We ran HSE06 on r2SCAN geometries on a Zn atom (bonded to 4 O; 3.61 Å from the defect) at interstitial H (charge -1; as a hydroxyl; nearest metals Zn at 2.3 Å, Zn at 2.5 Å, Zn at 2.6 Å, Zn at 2.6 Å and Ga at 2.8 Å) in amorphous gallium zinc oxide with an atomic Ga:Zn ratio of 1:1 (remark: such values missed their lab check; a learned potential made the glass; metals trap two of the electrons) and found that its ⁶⁷Zn quadrupolar coupling constant C_Q is 20.5 MHz.

We ran r2SCAN on a Zn atom (bonded to 4 O; 3.54 Å from the defect) at an O vacancy holding one H (charge +1; as H on metal; the missing O was bonded to 1 Ga and 3 Zn; nearest metals Ga at 1.7 Å, Zn at 2.0 Å, Zn at 2.3 Å, Zn at 2.4 Å and Zn at 3.4 Å) in amorphous Ga-Zn oxide (Ga:Zn = 1:5) (remark: such values missed their lab check; a learned potential made the glass) and found that its ⁶⁷Zn quadrupolar coupling constant C_Q is 15.6 MHz and its asymmetry parameter η of the electric field gradient tensor is 0.61.

When a Zn atom (bonded to 4 O; 2.32 Å from the defect) at two interstitial H from a split H2 (charge 0; as one H on metal and a hydroxyl; the metals nearest to either H are Zn at 1.7 Å, Zn at 1.7 Å, Zn at 2.3 Å, Zn at 2.4 Å and Zn at 2.6 Å) in amorphous indium zinc oxide with an atomic In:Zn ratio of 1:5 is calculated with HSE06 on r2SCAN geometries (remark: such values missed their lab check; a learned potential made the glass), the ⁶⁷Zn quadrupolar coupling constant C_Q is -16.3 MHz.

When a Zn atom (bonded to 4 O; 3.10 Å from the defect) at interstitial H (charge +1; as a hydroxyl; nearest metals Zn at 2.4 Å, Ga at 2.5 Å, Ga at 2.5 Å, In at 2.7 Å and In at 2.8 Å) in amorphous In-Ga-Zn oxide (In:Ga:Zn = 1:4:1) is calculated with r2SCAN (remark: such values missed their lab check; a learned potential made the glass), the ⁶⁷Zn quadrupolar coupling constant C_Q is 22.2 MHz and the asymmetry parameter η of the electric field gradient tensor is 0.36.

We ran LAK on r2SCAN geometries on a Zn atom (bonded to 3 O; to 4 O without the defect; 2.40 Å from the defect) at an O vacancy (charge 0; the missing O was bonded to 2 Ga and 1 Zn; nearest metals Ga at 1.5 Å, Ga at 1.6 Å, Zn at 2.4 Å, Ga at 3.3 Å and Zn at 3.5 Å) in amorphous In-Ga-Zn oxide (In:Ga:Zn = 1:3:6) (remark: such values missed their lab check; a learned potential made the glass) and found that its ⁶⁷Zn quadrupolar coupling constant C_Q is 55.3 MHz.

We ran LAK on r2SCAN geometries on a Zn atom (bonded to 4 O; 2.93 Å from the defect) at interstitial H (charge +1; as a hydroxyl; nearest metals Zn at 2.2 Å, Ga at 2.5 Å, Zn at 2.5 Å, Zn at 2.9 Å and Ga at 3.0 Å) in amorphous gallium zinc oxide with an atomic Ga:Zn ratio of 1:2 (remark: such values missed their lab check; a learned potential made the glass; the sign means little, as η is near 1) and found that its ⁶⁷Zn quadrupolar coupling constant C_Q is -24.2 MHz.

When a Zn atom (bonded to 5 O; to 4 O without the defect; 3.92 Å from the defect) at an O vacancy with one H 3.9 Å away (charge -1; as H on metal; the missing O was bonded to 1 In and 3 Zn; the metals nearest to the vacant site are In at 1.7 Å, Zn at 1.8 Å, In at 2.4 Å, In at 2.5 Å and Zn at 3.2 Å) in amorphous In-Zn oxide (In:Zn = 1:2) is calculated with r2SCAN (remark: such values missed their lab check; a learned potential made the glass; it may ionize in a larger cell; metals trap two of the electrons, and in HSE06 such forms are almost never as stable as charge +1; includes a lasting rearrangement of the glass), the ⁶⁷Zn quadrupolar coupling constant C_Q is 22.3 MHz and the asymmetry parameter η of the electric field gradient tensor is 0.58.

We ran HSE06 on r2SCAN geometries on a Zn atom (bonded to 4 O; 3.19 Å from the defect) at an O vacancy holding two H (charge +2; as one H on metal and a hydroxyl; the missing O was bonded to 4 Zn; nearest metals Zn at 1.9 Å, Zn at 1.9 Å, Zn at 2.1 Å, Zn at 3.2 Å and Zn at 3.4 Å) in amorphous In-Zn oxide (In:Zn = 1:3) (remark: such values missed their lab check; a learned potential made the glass) and found that its ⁶⁷Zn quadrupolar coupling constant C_Q is -26.3 MHz.

When a Zn atom (bonded to 4 O at 1.97 to 2.00 Å) in amorphous In-Ga-Zn-O (In:Ga:Zn = 2:1:3) (melt-quench model no. 4, without defects) is calculated with LAK on r2SCAN geometries (remark: such values missed their lab check; a learned potential made the glass), the ⁶⁷Zn quadrupolar coupling constant C_Q is -9.7 MHz.

When a Zn atom (bonded to 4 O at 1.91 to 1.96 Å) in amorphous In-Zn oxide (In:Zn = 2:1) (defect-free, quenched sample 5) is calculated with LAK on r2SCAN geometries (remark: such values missed their lab check; a learned potential made the glass), the ⁶⁷Zn quadrupolar coupling constant C_Q is 15.2 MHz.

When a Zn atom (bonded to 4 O; 3.10 Å from the defect) at an O vacancy holding one H (charge +1; as H on metal; the missing O was bonded to 1 In and 2 Ga; nearest metals Ga at 1.7 Å, In at 2.7 Å, Ga at 2.9 Å, Ga at 3.0 Å and Zn at 3.1 Å) in amorphous In-Ga-Zn-O (In:Ga:Zn = 1:2:1) is calculated with HSE06 on r2SCAN geometries (remark: such values missed their lab check; a learned potential made the glass), the ⁶⁷Zn quadrupolar coupling constant C_Q is -30.0 MHz.